r²SCAN with HSE06 band edges predicts that Sb vacancy in CoSbS3 [Pnma] (remark: further charges may be stable) has a (+/−) transition level above the valence band of 0.08 eV, a (+/−) transition level below the conduction band of 0.98 eV, a (−/3−) transition level above the valence band of 0.65 eV and a (−/3−) transition level below the conduction band of 0.40 eV.
r²SCAN+rVV10 gives a (101) slab of ZrTe₃ [P2₁/m, no. 11] (top layer Te, then Te and Te) an E_vac − E_F of 4.7 eV.
DFT-HSE06 gives a (001) slab of Ho₂ZnS₂O₁₄Te₂ [P1̄, no. 2] (top layer Ho, then O, from the bulk band edges) (remark: 4f levels left out) an ionization potential of 8.6 eV.
DFT-r2SCAN gives a (101̄) slab of baddeleyite-type HfO₂ (top layer O, then Hf) an outward relaxation of surface O atoms relative to the slab center of 0.11 angstrom.
DFT-r2SCAN predicts that a nearest-neighbor As_Ge–F_O pair in rutile GeO₂ [P4₂/mnm, no. 136] has a metastable (2+/+) double donor level above the valence band of 1.88 eV and a metastable (+/0) donor level above the valence band of 1.69 eV.
DFT-r2SCAN gives a (101) slab of ZnPt₂Nb [P4/mmm, no. 123] (top layer half a plane of Zn, then Pt) an E_vac − E_F of 4.7 eV.
DFT-r2SCAN predicts that a random alloy of Ti0.25V0.75Au4 [I4/m] has a mixing enthalpy of 1.3 meV atom⁻¹, a mixing enthalpy interaction parameter of 0.034 eV per shared site, a density ρ of 16.38 g/cm^3 and a volume in excess of the Vegard's law prediction of -0.1 %.
r²SCAN with HSE06 band edges gives a Cr_Sc center in Sc₅YN₆ [C2/m, no. 12] (site multiplicity 4, Wyckoff letter h, frac. coords 0 0.17 0.5) a number of unpaired spins in charge state +3 of 0.00, a number of unpaired spins in charge state +2 of 1, a number of unpaired spins in charge state +1 of 2 and a number of unpaired spins in charge state 0 of 3.
r²SCAN+rVV10 with HSE06 band edges gives a Vac_S center in wurtz-kesterite SnCdAg₂S₄ (Wyckoff position 2a (0.37, 0.15, 1.0)) (remark: further charges may be stable) a zero-phonon transition energy for electron capture by the q = +2 defect of 0.86 eV, a lattice relaxation energy for electron capture by the +2 charge state of 0.45 eV, a ⟨ħω⟩ (e⁻ capture, initial q = +2) of 25 meV, a lower bound on the HR factor for electron capture at charge +2 of 17.7, a classical electron capture barrier ΔE_b (initial charge +2) of 0.10 eV and a photoluminescence peak energy for radiative recombination of a conduction-band electron with the defect in charge state +2 of 0.42 eV.
r²SCAN+U gives a chemically disordered alloy of CaRh₁.₅V₀.₅O₄ [Pnma, no. 62] an E_form of -2.0 eV/atom.
r²SCAN+rVV10 with HSE06 band edges gives Li on Mg's site in AgMg2GaTe4 [I-42m] (remark: further charges may be stable) a number of unpaired spins in charge state 0 of 1 and a number of unpaired spins in charge state -1 of 0.00.
r²SCAN with HSE06 band edges predicts that Sn on Sb's site in BaSbO(BO3) [Pnma] (in the growth that favours it most) (remark: further charges may be stable) has a defect formation energy at mid-gap of 0.98 eV.